Computed values

1. InGaZnO4 (amorphous, low density, 5.53 g/cm³), O atom (bonded to 3 In and 1 Ga at 1.86 to 2.29 Å), defect-free quenched configuration #1: r²SCAN (remark: such values missed their lab check; a learned potential made the glass) quadrupole coupling C_Q of ¹⁷O -2.58 MHz, field-gradient asymmetry η 0.70